Computed values

[HSE06] ordered GeS0.25Se0.75 [P21/m], nanosheet, 3 layers: electron affinity = 3.43 eV
[PBEsol] PtRhScSn [I-4m2]: lowest optical phonon at the zone centre (negative if imaginary) = 98.99 cm⁻¹
[HSE06] ZnTa2O6 [P42/mnm], Nb substituting for Zn, 1 in 4 (remark: doubtful: the cell isn't fully relaxed): calculated widest gap near the Fermi level = 2.997 eV, calculated gap between filled and empty levels = 0.000 eV, net spin moment of the cell = 2.75 μB, largest spin moment on one atom = 1.220 μB; vs observed: undoped ZnTa2O6 (Pbcn): band gap = 4.36 eV
[r²SCAN+SOC] AuCuIn2Sn4 [P3m1], point defect V_Sn^× (next to 3 Au and 3 Cu), 32-atom cell: density of states within about 0.4 eV of the Fermi level = 0.468 states/eV per atom